DFT results

Formula	Case	Functional	Remark	Result
β-Si3N4(0001) with 6.0 NH2 and 6.0 NH per nm²	band of the antisymmetric N-H stretch of NH2 bonded to Si (one mode per cell) at the reacting site before the step N-H* + N-HfCl3* → (N)2HfCl2* + HCl (earlier: HfCl4 binds at N-H and loses Cl as HCl), 1.5 nm² cell	DFT (PBEsol)	not checked against measurements	IR band intensity per simulation cell (electric field along the surface normal) 2.5 km/mol
bare m-ZrO2(-111) surface	ligand transfer O* + SiF4 → O-SiF3* + F*, which hands F to a top Zr atom (originally bonded to 6 O), A = 1.33 nm² per surface cell	rev-vdW-DF2//r2SCAN+rVV10	not checked against measurements	adsorption energy before reaction (negative if bound) -1.58 eV; E(product) − E(separated reactants) -1.75 eV
O vacancy with added H and NH2 near the interface of SiO2 on Si(001) (model 2)	Si side of interface 1, d = 0.8 Å	HSE06 hybrid DFT	one site in one model; a lower structure may be missing; this method missed its lab check	thermodynamic charge-state transition energy (+2/0) from the top of the silicon valence band 0.23 eV
two-atom system of uncharged Lu and Re in free space	in the lowest electronic state located	scalar-relativistic r2SCAN	-	excitation energy from the lowest to the next electron configuration found at 2 Å 0.32 eV; excitation energy from the lowest to the next electron configuration found at 2.2 Å 0.02 eV
amorphous mixed oxide of indium, gallium and zinc in the atomic proportions 1:3:6	O atom (neighbours Ga at 1.82 Å (which has 4 O), Zn at 2.00 Å (5 O), Zn at 2.01 Å (4 O), Zn at 2.41 Å (5 O)), sample 8, generated by quenching, no defect introduced, smeared by 1 eV, energy axis anchored to the peak position measured for ZnO	r2SCAN with a full core hole	such values missed their lab check; a learned potential made the glass	O K-edge onset energy (σ = 0.25 Mb) 532.18 eV; intensity-weighted mean energy of the O K-edge absorption (528–548 eV) 538.72 eV; position of the 1st of 4 absorption peaks at the O K edge 534.3 eV; position of the 2nd of 4 oxygen K-edge absorption peaks 537.5 eV; energy of the 3rd of 4 peaks in the O K-edge XAS spectrum 543.2 eV; O K-edge XAS peak position (4th of 4 peaks) 546.0 eV
a 4-layer stack of GaS in AbbA BccB AbbA BaaB stacking	sites lettered from the bottom, anions in capitals	HSE06-D3(BJ) on r2SCAN+rVV10 geometries	not checked against measurements	change in electrostatic potential from the bottom vacuum to the top vacuum 0.5 mV; out-of-plane polarization P_2D (positive upward) 0.004 pC/m
amorphous mixed oxide of indium, gallium and zinc in the atomic proportions 10:1:1	In atom (neighbours O at 2.05, 2.07, 2.09, 2.18 and 2.42 Å; nearest metal In at 3.17 Å; 3.77 Å from the defect) at interstitial H (charge +1; as a hydroxyl; nearest metals In at 2.8 Å, Zn at 2.8 Å, In at 2.9 Å, Ga at 3.4 Å and In at 3.7 Å)	HSE06 ΔSCF on r2SCAN geometries	not checked against measurements; a learned potential made the glass; includes a lasting rearrangement of the glass; without the cell's charged background, about 0.2 eV higher per unit of positive charge	ΔBE(In 3d) relative to the In mean in the defect-free film -0.05 eV
wurtzite ZnO with 16.7% Na and 16.7% Y on the cation sublattice	0 GPa, Zn32Na8Y8O48 quasirandom supercell, single configuration, one polar domain	DFT (PBEsol)	not checked against measurements; functionals disagree widely	piezoelectric constant e33 2.08 C/m²
4H-SiC	beryllium-on-silicon substitution neighboring a magnesium-on-silicon substitution (BeSi–MgSi), 4H polytype, charge -1, spin 1/2, on the hexagonal site of Si and the hexagonal site of Si, about C1 symmetry, nucleus: C with 3 Si at 1.85 to 1.87 Å and 1 Mg at 2.17 Å, with the most spin	r2SCAN on HSE06 geometries	may be spin-contaminated; in a test radical the isotropic part was over 25% off the all-electron value	A_iso(¹³C) 75.0 MHz; axial component b of the carbon-13 hyperfine tensor (A∥ = a + 2b) 47.3 MHz
Au adatom on bare InP(110)	-	r2SCAN+rVV10	this method missed its lab check on barriers	hopping barrier along the easiest diffusion direction 0.194 eV; surface migration energy by the hopping mechanism, second easiest direction 0.954 eV
clean TiN(100) slab	C atom (in C3H9Si; bonded to 3 H and Si; one of 3 alike) of the adsorbed product of the step SiMe3(NHSiMe3) → SiMe3* + NHSiMe3*, adsorbed at an areal density of 0.86/nm²	r2SCAN ΔSCF on r2SCAN+rVV10 geometries	not checked against measurements; the program warned about the relaxation's electronic state; the product may have lower forms; the hole is probably overscreened in this small cell	core-level C 1s binding-energy shift (relative to C bonded to 3 H and Si in gaseous SiMe3(NHSiMe3), after adding the adsorbate-free surface's work function) -1.48 eV; final-state (screening) part of the C 1s shift (relative to C bonded to 3 H and Si in gaseous SiMe3(NHSiMe3), after adding the adsorbate-free surface's work function) -1.98 eV
oxygen vacancy near the interface of nitridation-treated SiO2 on the polar surfaces of 4H-SiC	2.1 Å into the amorphous SiO2 from interface 1, the Si face, (0001), of 4H-SiC against nitrided SiO2, total charge 0, reaction: Si-Si + H2O → Si-OH + H-Si	r2SCAN meta-GGA	one path at one site in one model; only H's modes are counted, with one too many at the saddle; not checked against measurements	ZPE correction to the forward barrier (H) -0.081 eV; zero-point energy correction to the forward activation energy, with deuterium -0.057 eV; ΔE_ZPE,rev (H) -0.020 eV; zero-point vibrational energy correction to the reverse activation barrier, deuterium isotope -0.014 eV; ZPE correction to the reaction energy (H) -0.061 eV; zero-point energy correction to the reaction energy, with deuterium -0.043 eV